Computed values

Compound, Space group, Case, Functional, Calculated VBM–CBM gap [eV]
cubic CoIn, "Pm-3m, no. 221", in the RhIn lattice, HSE06 hybrid DFT, 0.00